Simulation summary

When SnP (P4/mmm) is calculated with r2SCAN, the optical absorption per unit volume of a small spherical particle in water between 400 and 700 nm is 7.9 μm²/μm³ and the optical absorption per unit volume of a small spherical particle in water between 700 and 1350 nm is 2.8 μm²/μm³.
We ran r2SCAN on ScCoRuIn (F-43m, cubic) and found that its optical absorption per unit volume of a small spherical particle in water between 400 and 700 nm is 16 μm²/μm³ and its optical absorption per unit volume of a small spherical particle in water between 700 and 1350 nm is 4.5 μm²/μm³.
We ran r2SCAN+rVV10 on Hf2TaTe6 (C2/m, monoclinic) and found that its optical absorption per unit volume of a small spherical particle in water between 400 and 700 nm is 18 μm²/μm³ and its optical absorption per unit volume of a small spherical particle in water between 700 and 1350 nm is 7.2 μm²/μm³.
We ran r2SCAN on TiIr2Zn (Fm-3m, cubic) and found that its optical absorption per unit volume of a small spherical particle in water between 400 and 700 nm is 8.2 μm²/μm³ and its optical absorption per unit volume of a small spherical particle in water between 700 and 1350 nm is 2.3 μm²/μm³.
When Ba2InGa2As4 (C2/m, monoclinic) is calculated with r2SCAN+rVV10, the optical absorption per unit volume of a small spherical particle in water between 400 and 700 nm is 7.7 μm²/μm³ and the optical absorption per unit volume of a small spherical particle in water between 700 and 1350 nm is 5.7 μm²/μm³.
When Ba3Al11 (Immm) is calculated with r2SCAN, the optical absorption per unit volume of a small spherical particle in water between 400 and 700 nm is 12 μm²/μm³ and the optical absorption per unit volume of a small spherical particle in water between 700 and 1350 nm is 4.4 μm²/μm³.
We ran r2SCAN on gamma-TiAl and found that its optical absorption per unit volume of a small spherical particle in water between 400 and 700 nm is 16 μm²/μm³ and its optical absorption per unit volume of a small spherical particle in water between 700 and 1350 nm is 6.8 μm²/μm³.
We ran r2SCAN on Hf3Zr4TiN8 (R-3m, rhombohedral) and found that its optical absorption per unit volume of a small spherical particle in water between 400 and 700 nm is 64 μm²/μm³ and its optical absorption per unit volume of a small spherical particle in water between 700 and 1350 nm is 1.1 μm²/μm³.
We ran r2SCAN on Rh2PtSn4 (C2/m, monoclinic) and found that its optical absorption per unit volume of a small spherical particle in water between 400 and 700 nm is 15 μm²/μm³ and its optical absorption per unit volume of a small spherical particle in water between 700 and 1350 nm is 4.7 μm²/μm³.
When Pd5Pt5Al2 (C2/m, monoclinic) is calculated with r2SCAN, the optical absorption per unit volume of a small spherical particle in water between 400 and 700 nm is 16 μm²/μm³ and the optical absorption per unit volume of a small spherical particle in water between 700 and 1350 nm is 3.2 μm²/μm³.
We ran r2SCAN on AuSn (Fm-3m, cubic) and found that its optical absorption per unit volume of a small spherical particle in water between 400 and 700 nm is 6.1 μm²/μm³ and its optical absorption per unit volume of a small spherical particle in water between 700 and 1350 nm is 1.8 μm²/μm³.
When Th2CuSi3 (P-6m2) is calculated with r2SCAN, the optical absorption per unit volume of a small spherical particle in water between 400 and 700 nm is 13 μm²/μm³ and the optical absorption per unit volume of a small spherical particle in water between 700 and 1350 nm is 4.5 μm²/μm³.
When La2Ir5B4 (Fmmm, orthorhombic) is calculated with r2SCAN, the optical absorption per unit volume of a small spherical particle in water between 400 and 700 nm is 12 μm²/μm³ and the optical absorption per unit volume of a small spherical particle in water between 700 and 1350 nm is 3.6 μm²/μm³.
When Cu7Ag (C2/m, monoclinic) is calculated with r2SCAN, the optical absorption per unit volume of a small spherical particle in water between 400 and 700 nm is 29 μm²/μm³ and the optical absorption per unit volume of a small spherical particle in water between 700 and 1350 nm is 1.1 μm²/μm³.
When NaPbBi (Cmc21) is calculated with r2SCAN+rVV10, the optical absorption per unit volume of a small spherical particle in water between 400 and 700 nm is 11 μm²/μm³ and the optical absorption per unit volume of a small spherical particle in water between 700 and 1350 nm is 2.6 μm²/μm³.
When Heusler LiAg2In is calculated with r2SCAN, the optical absorption per unit volume of a small spherical particle in water between 400 and 700 nm is 30 μm²/μm³ and the optical absorption per unit volume of a small spherical particle in water between 700 and 1350 nm is 0.96 μm²/μm³.
When ScCuSn (P6_3mc, hexagonal) is calculated with r2SCAN, the optical absorption per unit volume of a small spherical particle in water between 400 and 700 nm is 13 μm²/μm³ and the optical absorption per unit volume of a small spherical particle in water between 700 and 1350 nm is 2.8 μm²/μm³.
When Cr (Pm-3n) is calculated with r2SCAN, the optical absorption per unit volume of a small spherical particle in water between 400 and 700 nm is 8.3 μm²/μm³ and the optical absorption per unit volume of a small spherical particle in water between 700 and 1350 nm is 2.6 μm²/μm³.
When Ba3In2Sb4 (C2/m, monoclinic) is calculated with r2SCAN+rVV10, the optical absorption per unit volume of a small spherical particle in water between 400 and 700 nm is 11 μm²/μm³ and the optical absorption per unit volume of a small spherical particle in water between 700 and 1350 nm is 1.9 μm²/μm³.
When HoPdIn (P-62m) is calculated with r2SCAN, the optical absorption per unit volume of a small spherical particle in water between 400 and 700 nm is 17 μm²/μm³ and the optical absorption per unit volume of a small spherical particle in water between 700 and 1350 nm is 6.5 μm²/μm³.
When hexagonal YbCu5 (P6/mmm, hexagonal) is calculated with r2SCAN, the optical absorption per unit volume of a small spherical particle in water between 400 and 700 nm is 25 μm²/μm³ and the optical absorption per unit volume of a small spherical particle in water between 700 and 1350 nm is 2.8 μm²/μm³.
We ran r2SCAN on Sr3Pt4Ga7 (C2/m, monoclinic) and found that its optical absorption per unit volume of a small spherical particle in water between 400 and 700 nm is 20 μm²/μm³ and its optical absorption per unit volume of a small spherical particle in water between 700 and 1350 nm is 4.2 μm²/μm³.
When Ti2NbMo (Cmcm, orthorhombic) is calculated with r2SCAN, the optical absorption per unit volume of a small spherical particle in water between 400 and 700 nm is 13 μm²/μm³ and the optical absorption per unit volume of a small spherical particle in water between 700 and 1350 nm is 3.6 μm²/μm³.
When In2Ga2Ge (P4/mbm, tetragonal) is calculated with r2SCAN, the optical absorption per unit volume of a small spherical particle in water between 400 and 700 nm is 5.0 μm²/μm³ and the optical absorption per unit volume of a small spherical particle in water between 700 and 1350 nm is 1.3 μm²/μm³.
When AuRh2S4 (Fd-3m, cubic) is calculated with r2SCAN, the optical absorption per unit volume of a small spherical particle in water between 400 and 700 nm is 12 μm²/μm³ and the optical absorption per unit volume of a small spherical particle in water between 700 and 1350 nm is 2.7 μm²/μm³.
We ran r2SCAN on TaVMoFe (F-43m, cubic) and found that its optical absorption per unit volume of a small spherical particle in water between 400 and 700 nm is 9.7 μm²/μm³ and its optical absorption per unit volume of a small spherical particle in water between 700 and 1350 nm is 3.5 μm²/μm³.
When BaPd2Sn2 (P2_1/m, monoclinic) is calculated with r2SCAN, the optical absorption per unit volume of a small spherical particle in water between 400 and 700 nm is 33 μm²/μm³ and the optical absorption per unit volume of a small spherical particle in water between 700 and 1350 nm is 4.8 μm²/μm³.
We ran r2SCAN on HfTiPd4Zn2 (P4/mmm, tetragonal) and found that its optical absorption per unit volume of a small spherical particle in water between 400 and 700 nm is 18 μm²/μm³ and its optical absorption per unit volume of a small spherical particle in water between 700 and 1350 nm is 7.7 μm²/μm³.
When Sc2AuZn (P4/mmm) is calculated with r2SCAN, the optical absorption per unit volume of a small spherical particle in water between 400 and 700 nm is 22 μm²/μm³ and the optical absorption per unit volume of a small spherical particle in water between 700 and 1350 nm is 7.8 μm²/μm³.
When Sc6Ge2TeS3 (C2/m, monoclinic) is calculated with r2SCAN, the optical absorption per unit volume of a small spherical particle in water between 400 and 700 nm is 18 μm²/μm³ and the optical absorption per unit volume of a small spherical particle in water between 700 and 1350 nm is 8.0 μm²/μm³.
When Pt4Ag (Immm, orthorhombic) is calculated with r2SCAN, the optical absorption per unit volume of a small spherical particle in water between 400 and 700 nm is 14 μm²/μm³ and the optical absorption per unit volume of a small spherical particle in water between 700 and 1350 nm is 2.3 μm²/μm³.
We ran r2SCAN on BaMg4Ag2 (R-3m, rhombohedral) and found that its optical absorption per unit volume of a small spherical particle in water between 400 and 700 nm is 17 μm²/μm³ and its optical absorption per unit volume of a small spherical particle in water between 700 and 1350 nm is 4.6 μm²/μm³.